diamond-cubic germanium, carbon–vacancy pair (v_Ge–C_Ge), at the measured lattice, charge -3, spin 1/2, about Cs symmetry, nucleus: Ge with 4 Ge at 2.45 to 2.46 Å, 5.81 Å from the atom with the most spin by PBEsol on HSE06 geometries (remark: the isotropic part lacks core polarization) -> isotropic ⁷³Ge hyperfine coupling a -2.81 MHz, axial ⁷³Ge hyperfine coupling b (A∥ = a + 2b) -0.57 MHz
zinc-blende SiGe (space group F-43m), P on Ge's site next to P on Si's site, an ordered alloy, charge +1, spin 1/2, about C3v symmetry, nucleus: Ge with 4 Si at 2.40 Å, 6.19 Å from the atom with the most spin, mean of 3 alike by DD-PBE0 on HSE06 geometries (remark: rough, as it's sensitive to the k-mesh; the isotropic part lacks core polarization) -> isotropic ⁷³Ge hyperfine coupling a -9.68 MHz, axial ⁷³Ge hyperfine coupling b (A∥ = a + 2b) -0.66 MHz
rutile germania (space group P4_2/mnm, #136), molybdenum dopant on a germanium site, charge 0, spin 1, about D2h symmetry, nucleus: Ge with 6 O at 1.88 to 1.90 Å, 3.45 Å from the atom with the most spin, mean of 4 alike by HSE06 (remark: the isotropic part lacks core polarization) -> isotropic ⁷³Ge hyperfine coupling a -4.92 MHz, axial ⁷³Ge hyperfine coupling b (A∥ = a + 2b) -0.18 MHz
cubic yttria (space group Ia-3, #206), zirconium–germanium complex (Zr_Y–Ge_Y), charge +1, spin 1/2, on the Y site with 6 O at a mean 2.28 Å and the Y site with 6 O at a mean 2.28 Å, about C1 symmetry, nucleus: Ge with 3 O at 1.84 to 1.90 Å, part of the defect and with the most spin by PBEsol on HSE06 geometries (remark: this charge is never the stable one; the isotropic part lacks core polarization) -> isotropic ⁷³Ge hyperfine coupling a -781 MHz, axial ⁷³Ge hyperfine coupling b (A∥ = a + 2b) -13.0 MHz
wurtzite aluminum nitride, oxygen–germanium complex (O_N–Ge_Al), charge -1, spin 1/2, about C1 symmetry, nucleus: Ge with 2 N at 1.98 to 2.02 Å, part of the defect and with the most spin by HSE06 (remark: this charge is never the stable one; the isotropic part lacks core polarization) -> isotropic ⁷³Ge hyperfine coupling a 8.53 MHz, axial ⁷³Ge hyperfine coupling b (A∥ = a + 2b) -19.6 MHz
α-aluminum oxide, germanium–carbon complex (Ge_Al–C_O), charge +1, spin 1, about C1 symmetry, nucleus: Ge with 1 C at 1.86 Å and 5 O at 1.86 to 2.03 Å, part of the defect, 1.86 Å from the atom with the most spin by r²SCAN on HSE06 geometries (remark: the isotropic part lacks core polarization) -> isotropic ⁷³Ge hyperfine coupling a 21.5 MHz, axial ⁷³Ge hyperfine coupling b (A∥ = a + 2b) 0.50 MHz
beta-gallium(III) oxide (space group C2/m, #12), germanium–iron complex (Ge_Ga–Fe_Ga), charge 0, spin 2, on the Ga site with 4 O at a mean 1.84 Å and the Ga site with 6 O at a mean 2.00 Å, about C1 symmetry, nucleus: Ge with 4 O at 1.73 to 1.78 Å, part of the defect, 3.32 Å from the atom with the most spin by PBEsol on HSE06 geometries (remark: the isotropic part lacks core polarization) -> isotropic ⁷³Ge hyperfine coupling a -1.71 MHz, axial ⁷³Ge hyperfine coupling b (A∥ = a + 2b) 0.07 MHz